Computed values

Within DFT (r2SCAN), Cu3Ge (space group Fm-3m) is found to have a magnetic moment of 0.00 Bohr magnetons per atom.

Within r2SCAN+U+rVV10, vivianite (Fe3(PO4)2·8H2O) (remark: the magnetic order is undecided) is found to have a maximum local magnetic moment of 3.49 Bohr magnetons, a magnetization of 0.16 T and an energy gain of the FM state over the most stable alternative spin configuration of -3 meV per magnetic atom. Measurements on it find an ordered moment of 3.46 μB (vivianite, single crystal, for Fe, 4.2 K, Fe_I site at 0,0,0, neutron diffraction).

Within DFT (r2SCAN), AlGaPt (space group R-3m) is found to have a mass density of 9.36 g/cm^3, an E_hull (compound itself excluded from the hull) of 4 meV atom⁻¹, a crystal binding energy relative to isolated atoms of 4.84 eV/atom and a total density of states (TDOS) at E_F of 0.36 per eV per atom.

MnMg2N2 (space group C2/m) was studied in DFT (r2SCAN), where its magnetic moment equals 0.00 Bohr magnetons per atom.

CuCsO (space group Cmcm) (gap: HSE06) was studied in the Bethe-Salpeter equation (on r2SCAN's bands, from HSE06's gap), where its first optically allowed excitonic transition energy (using the HSE06 bandgap) equals 1.67 eV.

CrS (space group I4/m) was studied in HSE06+D3, where its calculated band gap equals 1.32 eV.

Within hybrid DFT (HSE06), Ag5Ge2Cl9 (space group P-1) is found to have a calculated band gap of 2.21 eV.

Pb2BaTeO6 (space group R3) was studied in r2SCANh, where its cell volume per atom equals 15.9 Å³ per atom.

Within DFT (r2SCAN), MgIr (space group Pm-3m) is found to have a heat of formation of -0.29 eV/atom.

Within DFT (r2SCAN), CuNa4Cs (space group I4/mcm) is found to have a mass density of 1.84 g/cm^3, a crystal binding energy relative to isolated atoms of 1.31 eV/atom and a total density of states (TDOS) at E_F of 0.43 per eV per atom.

defect stannite In2HgTe4 was studied in HSEsol, where its magnetic moment equals 0.00 Bohr magnetons per atom.

Within DFT (PBE), RbGdMnF6 (space group P-3) is found to have a mass density of 5.03 g/cm^3, an E_hull (compound itself excluded from the hull) of 50 meV atom⁻¹ and a crystal binding energy relative to isolated atoms of 4.88 eV/atom.

Within r2SCAN+rVV10, RhSbSe2S (space group Pnma) is found to have a heat of formation of -0.46 eV/atom.

Within r2SCAN+rVV10, WSeBr4 (space group P-1) is found to have a cell volume per atom of 29.5 Å³ per atom.

Within r2SCAN+rVV10, NaH2F3 (space group P-1) is found to have a cell volume per atom of 10.3 Å³ per atom.

beta-MoB2 was studied in DFT (PBEsol), where its mass density equals 7.23 g/cm^3 and its total density of states (TDOS) at E_F equals 0.32 per eV per atom. Experiment gives MoB2 (R-3m) a density of 7.12 g/cm³ (rhomb).